Simulation summary

D019 MoCo3 (P63/mmc, #194), calcium substituting for cobalt, 1 in every 18 substituted by r2SCAN (remark: doubtful) → density of states within about 0.4 eV of the Fermi level 0.780 states/eV per atom, spin polarisation near the Fermi level -0.13 %, net spin moment of the cell 8.386 μB, largest spin moment on one atom 1.106 μB
RaIn2P2 (radium indium phosphide) (P63/mmc, #194), gallium substituting for indium, 1 in every 12 substituted by HSE06 (remark: doubtful: it includes the strain energy of another functional's geometry) → substitution energy 0.1 eV
Y2BiTe (yttrium bismuth telluride) (R-3m, #166), (11-20)-oriented surface, slab thickness = 10.9 Å by MACE-MPA-0 (machine-learned potential) → surface energy 0.7 J/m²
D024 ZrPt3, hafnium substituting for zirconium (site 2 of 2), 1 in every 8 substituted by WC → density of states within about 0.4 eV of the Fermi level 0.207 states/eV per atom
GdCo2B2 (gadolinium cobalt boride) (I4/mmm, #139), (101)-oriented surface, slab thickness = 9.9 Å by PBEsol → mean distance to the nearest neighbour 2.120 Å, distance between the film's outermost nuclei 8.596 Å, shortest distance between two atoms 1.893 Å
HfNb2Te6 (hafnium niobium telluride) (C2/m, #12), two-dimensional (2D) nanosheet, 1L by vdW-DF3-opt1 → work function 5.0 eV
Sr4SeSI4 (C2/m) by HSE06+D3(BJ) (remark: doubtful: it includes the strain energy of another functional's geometry) → energy of mixing from Sr2SI2 and Sr2SeI2 in the P-3m1 structure 2.148 meV/atom
Pt-Ni-Ga compound Pt4NiGa (Cmmm, #65), (010)-oriented surface, slab thickness = 11.1 Å by r2SCAN → magnetic moment 0.3 μB per atom
LaTi3O7 (lanthanum titanium oxide) (P21/m, #11), chlorine substituting for oxygen (site 5 of 7), 1 in every 28 substituted by HSE06 (remark: doubtful: a missing or small moment may come from starting with too little spin, or none) → density of states within about 0.4 eV of the Fermi level 0.084 states/eV per atom
Cs2KVCl6 (Fm-3m), Hf substituting for V, 1 in 4 by vdW-DF-C09 (remark: doubtful: the average over energy may be far from the value at the Fermi level itself, and can even change the other way) → density of states within about 0.4 eV of the Fermi level 0.310 states/eV per atom
half-Heusler TiNiSb by vdW-DF-C09 (remark: doubtful: it includes the strain energy of another functional's geometry) → formation energy -0.4 eV per atom
ZrTi2AgN (zirconium titanium silver nitride) (P4/mmm, #123), neutral titanium vacancy, 30 atoms per supercell by PBEsol → density of states within about 0.4 eV of the Fermi level 0.866 states/eV per atom
MoRhPt (I4mm) by BEEF-vdW → density of states within about 0.2 eV of the Fermi level 0.831 states/eV per atom, mean Fermi velocity 4.775 10⁵ m/s
Sn2S3Te (Pmc21), sheet, 2 layers by r2SCAN (remark: doubtful) → work function 5.8 eV
Cs2AuMnBr6 (I4/mmm), (100) surface, 15.4 Å film by HSE06 → surface energy 0.1 J/m²
HfZrTiPtS8 (P2/m, #10) by HSE06+D3 → volume 21 Å³ per atom